When V<sub>4</sub>OF<sub>11</sub> (P1, no. 1) is calculated with r²SCAN+U, the nearest-neighbour V–O distance is 1.64 Å and the nearest-neighbour V–F distance is 1.90 Å. We ran r²SCAN+rVV10 on InCl5 (P2/m) and found that its d<sub>NN</sub>(Cl–Cl) is 2.00 Å and its nearest-neighbour In–Cl distance is 2.51 Å. When MgZrPdCu intermetallic (F-43m, no. 216) is calculated with r²SCAN, the nearest-neighbour Mg–Cu distance is 2.79 Å, the nearest-neighbour Mg–Pd distance is 2.79 Å and the nearest-neighbour Zr–Pd distance is 2.79 Å. When La3Ru2Ga3 (C2/m) is calculated with r²SCAN, the nearest-neighbour Ru–Ga distance is 2.52 Å, the nearest-neighbour La–Ru distance is 2.64 Å, the nearest-neighbour La–Ga distance is 3.23 Å and the d<sub>NN</sub>(Ga–Ga) is 3.38 Å. We ran r²SCAN+rVV10 on La<sub>2</sub>SbTe (P4/mmm, no. 123) and found that its nearest-neighbour La–Sb distance is 3.24 Å and its nearest-neighbour La–Te distance is 3.24 Å. When Y<sub>2</sub>MgAu intermetallic (P4/mmm, no. 123) is calculated with r²SCAN, the nearest-neighbour Y–Au distance is 3.11 Å and the nearest-neighbour Y–Mg distance is 3.28 Å. When Hf<sub>2</sub>MoIn intermetallic (P4/mmm, no. 123) is calculated with r²SCAN, the nearest-neighbour Hf–Mo distance is 2.86 Å and the nearest-neighbour Hf–In distance is 3.06 Å. When Y<sub>4</sub>Co<sub>3</sub>Al<sub>16</sub> intermetallic (P4/mmm, no. 123) is calculated with r²SCAN, the nearest-neighbour Co–Al distance is 2.34 Å, the d<sub>NN</sub>(Al–Al) is 2.55 Å and the nearest-neighbour Y–Al distance is 3.00 Å. We ran r²SCAN+rVV10 on Mg(ClO<sub>2</sub>)<sub>2</sub>·6H<sub>2</sub>O (P4<sub>2</sub>/nmc, no. 137) and found that its nearest-neighbour H–O distance is 0.97 Å, its nearest-neighbour Cl–O distance is 1.58 Å and its nearest-neighbour Mg–O distance is 2.03 Å. We ran r²SCAN+U on Rb<sub>3</sub>MgNi<sub>2</sub>F<sub>9</sub> (rubidium magnesium nickel fluoride) (P-3m1, no. 164) and found that its nearest-neighbour Mg–F distance is 2.02 Å, its nearest-neighbour Ni–F distance is 2.04 Å and its nearest-neighbour Rb–F distance is 2.86 Å. We ran r²SCAN+rVV10 on SnCsSeS<sub>2</sub> (P-1, no. 2) and found that its d<sub>NN</sub>(Se–Se) is 2.38 Å, its nearest-neighbour Sn–S distance is 2.42 Å and its nearest-neighbour Cs–S distance is 3.51 Å. When Sr2YZn4Si4 (Immm) is calculated with r²SCAN, the d<sub>NN</sub>(Si–Si) is 2.31 Å, the nearest-neighbour Zn–Si distance is 2.40 Å, the nearest-neighbour Y–Zn distance is 3.16 Å and the nearest-neighbour Sr–Si distance is 3.20 Å. When Y<sub>3</sub>Au<sub>4</sub>Sn<sub>2</sub>Si<sub>2</sub> (yttrium gold tin silicide) (Immm, no. 71) is calculated with r²SCAN, the d<sub>NN</sub>(Si–Si) is 2.40 Å, the nearest-neighbour Au–Si distance is 2.42 Å, the nearest-neighbour Au–Sn distance is 2.82 Å, the nearest-neighbour Y–Au distance is 3.09 Å and the nearest-neighbour Y–Si distance is 3.09 Å. We ran r²SCAN on SrYPt2P2 (P-3m1) and found that its nearest-neighbour Pt–P distance is 2.38 Å, its nearest-neighbour Y–Pt distance is 3.05 Å and its nearest-neighbour Sr–P distance is 3.25 Å. We ran r²SCAN on Ta4ZnB (P4/mcc, no. 124) and found that its nearest-neighbour Ta–B distance is 2.43 Å and its d<sub>NN</sub>(Zn–Zn) is 2.48 Å. When LiNb<sub>2</sub>Se<sub>4</sub> (lithium niobium selenide) (P-3m1, no. 164) is calculated with r²SCAN+rVV10, the nearest-neighbour Nb–Se distance is 2.59 Å and the nearest-neighbour Li–Se distance is 2.65 Å.